Relaxed structures from a DFT study of Ge on Si's site at the Si core of the 90° Shockley partial in SiC (F-43m)

They can include metastable forms and reference structures, such as a clean host or a free molecule. Learned potentials proposed many of the starting structures, and made any amorphous part.

The defect in the dipole's cell (C288GeSi287, charge +3, net moment 1 μB), relaxed in r2SCAN:
576
Lattice="15.0888 -15.1411 0.0158 16.9147 15.1411 -0.0209 0 0 12.3218" pbc="T T T"
C 15.713 -12.926 0.015
Si 17.454 -12.279 0.02
C 12.055 -10.418 0.014
C 17.395 -10.394 0.014
Si 13.835 -9.782 0.013
Si 19.139 -9.727 0.013
C 8.443 -7.888 0.02
C 13.823 -7.885 0.007
C 19.135 -7.859 0.008
Si 10.241 -7.256 0.008
Si 15.606 -7.255 0.007
Si 20.902 -7.238 0.006
C 20.926 -5.372 0.007
Si 22.701 -4.778 0.022
Si 6.605 -4.71 0.018
C 22.753 -2.896 0.022
C 27.849 -2.915 0.008
C 6.542 -2.805 0.018
Si 2.88 -2.2 0.018
C 2.634 -0.308 0.041
Si 0.815 0.324 0.009
C 27.27 2.156 0.007
C 5.874 2.267 -0.002
Si 29.045 2.826 -0.003
Si 12.825 2.907 -0.006
C 18.149 4.735 -0.002
C 23.547 4.68 0.03
C 12.857 4.763 0.002
Si 25.351 5.322 0.007
Si 14.63 5.383 0
Si 19.95 5.354 0.004
C 9.34 7.249 -0.002
C 14.634 7.255 0.004
C 19.966 7.253 0.003
Si 11.106 7.862 0.019
Si 16.402 7.89 -0.001
Si 21.757 7.881 0.01
C 11.083 9.719 0.046
C 16.366 9.775 -0.003
C 21.736 9.789 0.001
Si 12.831 10.36 0.005
Si 18.13 10.408 -0.005
C 18.039 12.299 -0.011
Si 14.475 12.909 -0.016
Si 6.046 0.389 0.061
Si 10.97 0.51 0.073
Si 23.543 2.753 0.065
Si 24.525 -2.32 0.17
C 25.058 -0.498 0.606
C 26.592 -0.493 1.317
Si 8.737 0.532 1.281
C 20.029 -10.359 1.54
C 16.49 -7.882 1.548
C 21.774 -7.872 1.542
Si 12.93 -7.264 1.548
Si 18.257 -7.242 1.547
C 12.967 -5.358 1.544
C 18.29 -5.362 1.543
Si 9.367 -4.686 1.518
Si 14.773 -4.737 1.542
Si 20.066 -4.745 1.545
C 20.146 -2.863 1.537
C 14.876 -2.839 1.538
C 9.412 -2.743 1.468
Si 11.321 -2.182 1.515
Si 16.697 -2.205 1.532
C 22.167 -0.379 1.486
C 16.929 -0.317 1.514
Si 13.495 0.344 1.53
Si 18.762 0.315 1.491
Si 30.178 0.312 1.515
C 3.264 2.232 1.543
C 13.634 2.223 1.532
C 18.953 2.201 1.524
C 8.438 2.329 1.492
Si 20.794 2.805 1.531
Si 4.972 2.92 1.531
Si 15.427 2.858 1.533
Si 10.197 2.96 1.534
C 15.49 4.739 1.538
C 20.843 4.709 1.542
C 26.243 4.662 1.541
C 10.214 4.796 1.538
Si 6.688 5.422 1.517
Si 11.988 5.391 1.543
Si 17.276 5.372 1.538
C 17.29 7.261 1.54
Si 13.749 7.879 1.546
Si 19.073 7.891 1.541
C 13.716 9.752 1.548
C 19.046 9.788 1.538
Si 15.466 10.398 1.537
Si 20.824 10.426 1.539
C 15.377 12.282 1.526
Si 17.115 12.93 1.528
C 16.902 14.821 1.525
C 13.056 -12.937 1.55
Si 14.814 -12.295 1.555
C 14.739 -10.406 1.553
Si 11.131 -9.813 1.555
Si 16.501 -9.768 1.552
C 11.131 -7.893 1.551
Si 23.545 -7.281 1.551
Si 7.544 -7.246 1.563
C 23.543 -5.439 1.558
C 7.553 -5.306 1.553
Si 25.293 -4.831 1.625
C 3.837 -2.812 1.562
Si 21.924 -2.268 1.551
Si 26.968 -2.327 1.555
Si 5.617 -2.155 1.579
C 5.361 -0.258 1.638
C 11.699 -0.3 1.552
Si 3.48 0.35 1.575
Si 26.269 2.722 1.553
Si 22.653 5.323 1.569
C 11.988 7.246 1.555
C 22.667 7.249 1.552
C 25.265 -2.992 1.715
C 24.382 2.106 1.657
Si 23.919 0.233 1.868
C 9.106 -0.281 2.942
Si 8.594 -2.13 3.041
C 29.284 -0.337 3.013
Si 21.339 0.271 3.016
Si 27.403 0.264 2.964
Si 7.561 2.98 3.038
C 15.719 -12.926 3.095
Si 17.46 -12.28 3.1
C 12.051 -10.425 3.092
C 17.395 -10.399 3.093
Si 13.832 -9.786 3.091
Si 19.142 -9.747 3.087
C 8.443 -7.89 3.1
C 13.823 -7.889 3.088
C 19.13 -7.881 3.086
Si 15.606 -7.257 3.087
Si 20.892 -7.262 3.083
Si 10.237 -7.247 3.088
C 15.644 -5.365 3.082
C 20.902 -5.409 3.085
C 10.259 -5.312 3.076
Si 22.669 -4.839 3.091
Si 6.655 -4.656 3.098
Si 12.083 -4.723 3.081
Si 17.43 -4.732 3.081
C 22.675 -3.015 3.087
C 27.852 -2.902 3.102
C 12.163 -2.813 3.079
C 17.53 -2.844 3.075
C 6.659 -2.673 3.1
Si 2.876 -2.201 3.095
Si 14.025 -2.207 3.077
Si 19.325 -2.219 3.074
C 2.648 -0.306 3.102
C 14.28 -0.315 3.078
C 19.539 -0.332 3.052
Si 0.828 0.325 3.079
Si 16.11 0.329 3.066
Si 10.87 0.362 3.068
C 11.011 2.24 3.06
C 16.274 2.213 3.071
C 21.653 2.157 3.094
C 27.245 2.162 3.066
C 5.824 2.355 3.081
Si 18.087 2.845 3.068
Si 29.033 2.815 3.064
Si 12.791 2.87 3.068
C 12.843 4.739 3.08
C 18.154 4.736 3.076
C 23.544 4.679 3.13
C 7.576 4.817 3.051
Si 25.352 5.319 3.089
Si 9.338 5.416 3.073
Si 14.62 5.372 3.078
Si 19.956 5.358 3.082
C 14.629 7.247 3.083
C 9.338 7.259 3.082
C 19.977 7.264 3.081
Si 11.108 7.857 3.101
Si 16.399 7.886 3.08
Si 21.772 7.898 3.087
C 11.093 9.703 3.129
C 16.364 9.772 3.078
C 21.767 9.828 3.08
Si 12.83 10.363 3.094
Si 18.128 10.407 3.076
C 18.037 12.298 3.069
Si 14.469 12.917 3.058
Si 6.024 0.513 3.226
Si 23.532 2.754 3.186
Si 24.357 -2.344 3.267
C 23.842 -0.511 3.731
Si 8.132 0.543 4.283
C 22.301 -0.499 4.403
C 26.736 -0.381 4.549
C 13.041 -12.94 4.626
Si 14.807 -12.3 4.632
C 14.735 -10.41 4.632
C 20.029 -10.354 4.637
Si 11.149 -9.79 4.633
Si 16.499 -9.771 4.631
C 11.14 -7.879 4.627
C 16.487 -7.885 4.628
C 21.777 -7.871 4.626
Si 12.935 -7.257 4.626
Si 23.546 -7.273 4.638
Si 7.544 -7.246 4.641
Si 18.255 -7.247 4.624
C 12.97 -5.355 4.62
C 18.285 -5.37 4.622
C 23.545 -5.424 4.644
C 7.555 -5.307 4.637
Si 20.059 -4.759 4.622
Si 9.368 -4.689 4.629
Si 14.775 -4.736 4.621
C 20.133 -2.888 4.618
C 3.825 -2.827 4.63
C 14.877 -2.839 4.616
C 9.415 -2.744 4.63
Si 21.907 -2.325 4.609
Si 26.962 -2.27 4.632
Si 5.594 -2.161 4.636
Si 11.303 -2.195 4.634
Si 16.697 -2.205 4.615
C 11.604 -0.297 4.63
C 16.92 -0.317 4.611
Si 13.486 0.348 4.614
Si 18.739 0.319 4.597
Si 30.154 0.309 4.573
C 3.26 2.232 4.631
C 13.624 2.223 4.613
C 18.94 2.207 4.613
C 8.43 2.342 4.565
Si 20.774 2.82 4.619
Si 26.34 2.802 4.639
Si 4.967 2.929 4.624
Si 10.177 2.926 4.578
Si 15.428 2.857 4.611
C 15.487 4.737 4.618
C 20.836 4.72 4.627
C 26.279 4.707 4.624
C 10.212 4.773 4.608
Si 6.691 5.42 4.602
Si 11.981 5.383 4.618
Si 17.276 5.37 4.617
C 11.986 7.239 4.637
C 17.289 7.257 4.619
C 22.665 7.257 4.633
Si 13.749 7.873 4.625
Si 19.072 7.887 4.621
C 13.718 9.743 4.627
C 19.043 9.782 4.616
Si 15.465 10.398 4.616
Si 20.82 10.418 4.618
C 15.375 12.286 4.604
Si 17.114 12.931 4.605
C 16.896 14.823 4.588
Si 25.303 -4.82 4.683
C 25.279 -2.972 4.739
C 5.216 -0.284 4.697
Si 3.429 0.344 4.66
C 24.557 2.14 4.742
Si 22.647 5.336 4.65
Si 24.989 0.259 4.954
Si 21.512 0.262 6.045
Si 8.369 -2.172 6.127
Si 19.336 -2.217 6.149
C 8.042 -0.261 6.056
C 19.624 -0.336 6.098
C 29.367 -0.34 6.13
Si 16.094 0.327 6.147
Si 27.569 0.262 6.083
C 21.685 2.158 6.136
C 11.011 2.305 6.146
Si 7.575 2.963 6.11
C 7.577 4.801 6.14
Si 9.34 5.4 6.148
C 18.038 12.298 6.149
Si 14.474 12.908 6.145
C 15.713 -12.926 6.175
Si 17.453 -12.277 6.179
C 12.055 -10.418 6.175
C 17.395 -10.394 6.173
Si 13.835 -9.782 6.174
Si 19.139 -9.726 6.167
C 8.443 -7.887 6.181
C 13.823 -7.885 6.169
C 19.135 -7.86 6.165
Si 10.241 -7.256 6.169
Si 15.606 -7.255 6.168
Si 20.902 -7.24 6.164
C 15.643 -5.363 6.164
C 20.927 -5.373 6.166
C 10.272 -5.336 6.158
Si 22.701 -4.778 6.182
Si 6.611 -4.703 6.174
Si 12.09 -4.734 6.162
Si 17.432 -4.732 6.162
C 22.753 -2.896 6.183
C 27.849 -2.916 6.169
C 6.559 -2.788 6.17
C 12.187 -2.828 6.157
C 17.533 -2.842 6.156
Si 2.879 -2.2 6.176
Si 14.032 -2.211 6.157
C 2.624 -0.309 6.194
C 14.272 -0.316 6.154
Si 0.809 0.323 6.166
Si 6.03 0.411 6.182
Si 11.089 0.507 6.152
C 16.266 2.212 6.154
C 27.27 2.156 6.168
C 5.872 2.276 6.158
Si 18.08 2.847 6.152
Si 23.544 2.754 6.226
Si 29.044 2.826 6.158
Si 12.821 2.903 6.151
C 18.148 4.735 6.159
C 23.547 4.68 6.191
C 12.846 4.755 6.16
Si 25.351 5.322 6.168
Si 14.626 5.379 6.159
Si 19.95 5.355 6.165
C 9.34 7.245 6.159
C 14.63 7.251 6.165
C 19.968 7.255 6.164
Si 11.105 7.86 6.179
Si 16.4 7.888 6.16
Si 21.759 7.884 6.17
C 11.083 9.717 6.207
C 16.365 9.774 6.157
C 21.741 9.795 6.161
Si 12.83 10.359 6.166
Si 18.13 10.407 6.156
Si 24.525 -2.32 6.331
C 25.058 -0.499 6.767
C 26.593 -0.493 7.478
C 9.409 -2.757 7.639
C 22.168 -0.379 7.647
Si 8.472 0.537 7.63
C 13.056 -12.937 7.711
Si 14.814 -12.295 7.716
C 14.74 -10.407 7.714
C 20.027 -10.347 7.696
Si 11.131 -9.813 7.716
Si 16.502 -9.768 7.713
C 11.13 -7.893 7.712
C 16.491 -7.882 7.708
C 21.775 -7.869 7.702
Si 12.929 -7.263 7.711
Si 23.546 -7.28 7.711
Si 7.543 -7.246 7.723
Si 18.258 -7.243 7.707
C 12.965 -5.356 7.707
C 18.29 -5.364 7.703
C 23.543 -5.439 7.719
C 7.55 -5.305 7.713
Si 9.366 -4.695 7.683
Si 14.773 -4.737 7.704
Si 20.066 -4.746 7.705
C 20.147 -2.864 7.698
C 3.835 -2.817 7.72
C 14.873 -2.838 7.701
Si 21.925 -2.268 7.712
Si 26.968 -2.327 7.716
Si 5.614 -2.166 7.724
Si 11.3 -2.196 7.674
Si 16.696 -2.207 7.695
C 5.324 -0.28 7.722
C 11.608 -0.292 7.686
C 16.923 -0.318 7.679
Si 18.76 0.314 7.654
Si 30.177 0.311 7.676
Si 3.464 0.35 7.722
Si 13.481 0.353 7.689
C 3.265 2.233 7.701
C 13.622 2.225 7.692
C 18.952 2.201 7.685
C 8.414 2.335 7.673
Si 26.269 2.722 7.714
Si 20.794 2.805 7.692
Si 4.967 2.937 7.69
Si 10.191 2.938 7.709
Si 15.424 2.859 7.694
C 15.486 4.737 7.699
C 20.842 4.709 7.703
C 26.243 4.662 7.702
C 10.208 4.777 7.697
Si 22.653 5.323 7.729
Si 6.688 5.427 7.677
Si 11.983 5.384 7.706
Si 17.274 5.371 7.699
C 11.984 7.239 7.716
C 22.666 7.249 7.712
C 17.288 7.259 7.701
Si 13.747 7.876 7.707
Si 19.072 7.889 7.702
C 13.715 9.749 7.709
C 19.044 9.786 7.699
Si 15.465 10.396 7.698
Si 20.823 10.422 7.7
C 15.377 12.281 7.687
Si 17.114 12.929 7.688
C 16.901 14.821 7.685
Si 25.294 -4.831 7.785
C 24.382 2.106 7.818
C 25.265 -2.992 7.876
Si 23.919 0.233 8.029
C 9.103 -0.297 9.15
Si 27.404 0.264 9.125
C 13.823 -7.889 9.249
C 19.13 -7.878 9.247
Si 15.607 -7.257 9.248
Si 20.892 -7.259 9.245
C 15.644 -5.365 9.243
C 20.903 -5.408 9.246
C 10.258 -5.316 9.24
Si 12.079 -4.719 9.244
Si 17.431 -4.733 9.242
C 22.676 -3.015 9.248
C 12.152 -2.803 9.241
C 17.531 -2.845 9.236
Si 8.586 -2.153 9.215
Si 14.015 -2.207 9.238
Si 19.325 -2.22 9.235
C 14.242 -0.313 9.24
C 19.538 -0.333 9.212
C 29.285 -0.337 9.175
Si 0.829 0.325 9.239
Si 16.094 0.329 9.227
Si 21.339 0.271 9.177
C 11.007 2.239 9.23
C 16.268 2.212 9.23
C 27.245 2.162 9.227
C 5.818 2.424 9.244
Si 18.084 2.844 9.229
Si 29.033 2.815 9.225
Si 12.789 2.87 9.238
Si 7.556 3.016 9.225
C 12.84 4.738 9.242
C 18.152 4.735 9.236
C 7.579 4.839 9.22
Si 25.351 5.318 9.25
Si 9.342 5.42 9.237
Si 14.619 5.371 9.241
Si 19.955 5.356 9.242
C 14.627 7.246 9.245
C 9.341 7.261 9.242
C 19.975 7.263 9.242
Si 16.398 7.885 9.241
Si 21.77 7.896 9.248
C 16.363 9.771 9.238
C 21.764 9.825 9.24
Si 18.127 10.405 9.237
C 18.036 12.297 9.229
Si 14.469 12.917 9.219
C 15.72 -12.926 9.256
Si 17.461 -12.28 9.262
C 12.052 -10.425 9.253
C 17.396 -10.399 9.254
Si 13.833 -9.786 9.252
Si 19.142 -9.744 9.25
C 8.442 -7.89 9.261
Si 10.237 -7.249 9.25
Si 22.67 -4.838 9.252
Si 6.65 -4.66 9.26
C 27.852 -2.901 9.263
C 6.649 -2.671 9.261
Si 2.875 -2.203 9.256
C 2.651 -0.307 9.26
Si 10.856 0.368 9.251
C 21.653 2.157 9.255
Si 23.532 2.754 9.347
C 23.544 4.678 9.291
Si 11.11 7.858 9.262
C 11.094 9.704 9.289
Si 12.83 10.363 9.255
Si 24.358 -2.344 9.428
Ge 6.055 0.512 9.361
C 23.843 -0.511 9.892
Si 8.163 0.536 10.504
C 22.302 -0.499 10.563
C 26.736 -0.38 10.71
Si 30.156 0.309 10.735
C 8.431 2.34 10.734
C 13.042 -12.94 10.787
Si 14.808 -12.301 10.794
C 14.736 -10.411 10.793
C 20.026 -10.344 10.805
Si 11.149 -9.79 10.794
Si 16.5 -9.771 10.793
C 11.141 -7.88 10.789
C 16.488 -7.886 10.789
C 21.776 -7.863 10.788
Si 12.934 -7.256 10.787
Si 23.547 -7.27 10.799
Si 7.542 -7.247 10.802
Si 18.255 -7.247 10.787
C 12.969 -5.353 10.78
C 18.286 -5.371 10.784
C 23.546 -5.422 10.805
C 7.551 -5.308 10.799
Si 20.06 -4.759 10.783
Si 25.303 -4.819 10.844
Si 9.365 -4.692 10.794
Si 14.774 -4.735 10.781
C 20.133 -2.888 10.779
C 3.817 -2.836 10.792
C 9.406 -2.751 10.798
C 14.875 -2.839 10.774
Si 21.907 -2.324 10.77
Si 26.963 -2.27 10.793
Si 5.582 -2.171 10.808
Si 11.293 -2.18 10.805
Si 16.694 -2.206 10.774
C 11.571 -0.28 10.828
C 16.913 -0.317 10.766
Si 3.431 0.343 10.821
Si 13.446 0.347 10.793
Si 18.735 0.318 10.755
C 3.26 2.232 10.793
C 13.625 2.222 10.776
C 18.938 2.206 10.773
Si 20.773 2.819 10.779
Si 26.34 2.802 10.8
Si 4.964 2.939 10.799
Si 10.189 2.93 10.76
Si 15.424 2.855 10.773
C 15.487 4.736 10.779
C 20.835 4.719 10.787
C 26.279 4.707 10.785
C 10.213 4.778 10.771
Si 22.646 5.334 10.811
Si 6.688 5.43 10.771
Si 11.984 5.385 10.785
Si 17.275 5.369 10.778
C 11.987 7.241 10.798
C 17.288 7.256 10.78
C 22.663 7.255 10.794
Si 13.75 7.874 10.787
Si 19.07 7.884 10.782
C 13.719 9.744 10.788
C 19.04 9.779 10.777
Si 15.466 10.399 10.777
Si 20.816 10.413 10.78
C 15.376 12.287 10.765
Si 17.116 12.931 10.767
C 16.901 14.824 10.751
C 25.28 -2.971 10.9
C 5.195 -0.309 10.904
C 24.557 2.141 10.903
Si 24.989 0.259 11.115
C 7.894 -0.285 12.179
Si 21.512 0.262 12.205
Si 27.57 0.263 12.244
C 15.643 -5.362 12.323
C 10.272 -5.337 12.32
Si 12.09 -4.731 12.322
Si 17.431 -4.731 12.322
C 12.189 -2.828 12.315
C 17.533 -2.841 12.315
Si 8.338 -2.173 12.281
Si 14.032 -2.207 12.316
Si 19.335 -2.217 12.31
C 14.277 -0.316 12.31
C 19.623 -0.335 12.256
C 29.368 -0.34 12.29
Si 16.092 0.327 12.304
C 16.268 2.212 12.313
C 21.685 2.158 12.296
C 11.045 2.336 12.312
Si 18.079 2.846 12.312
Si 7.575 2.962 12.285
C 7.576 4.803 12.3
Si 9.341 5.405 12.311
